When SbNbO4 (Cmmm) is calculated with r2SCAN meta-GGA, the hole mass (harmonic mean over directions) is 0.830 m_e.

When Cd7Si (P4/mmm, tetragonal) is calculated with GGA-PBE, the volume is 22.4 Å³/atom.

When TaTe4Zr (P-3m1, trigonal) (-0.75% uniaxial strain parallel to [11-20]) is calculated with GGA-PBE, the density of states within about 0.2 eV of the Fermi level is 0.548 states/eV per atom.

We ran r2SCAN meta-GGA on CdFe4Li3O8 (C2/m, monoclinic) and found that its net moment is 0.57 μB/atom.

When GeO4Ti (P-42_1m, tetragonal) is calculated with DFT-LDA (remark: doubtful: it includes the strain energy of another functional's geometry), the energy of formation is -2.65 eV/atom.

When O2PbSV (P4/mmm, tetragonal) (under 3 GPa) is calculated with GGA-PBE, the volume is 14.6 Å³/atom.

We ran DFT-LDA on RhCo (P-6m2) and found that its net moment is 0.91 μB/atom.

When Ta2TiC3 (P-3m1) (-2.25% biaxial strain in the (11-20) plane) is calculated with SevenNet-l3i5 (machine-learned potential), the volume is 10.6 Å³/atom.

We ran PBE+U on CsFeO4Ti (Imm2, orthorhombic) and found that its volume is 20.6 Å³/atom.

When MnFeAs (P-62m) (-0.75% biaxial strain in the (10-10) plane) is calculated with GGA-PBE, the largest spin moment on one atom is 3.060 μB, the energy relative to the unstrained cell is 1.167 meV/atom and the mean in-plane stress, positive in tension is -1.961 GPa. When unstrained MnFeAs (tetragonal, P4/nmm) is measured, the ordered moment is 3.6 μB (for Mn, 290 K).

When CoNiO2 (R-3m, rhombohedral) (ε_biax = -1.2% in the (11-20) plane) is calculated with GGA-PBEsol, the net moment is 0.25 μB/atom.

When C8Si4Ta3Zr (I-4m2, tetragonal) is calculated with PET-OMAD-S (machine-learned potential), the elastic constant C44 is 52.13 GPa.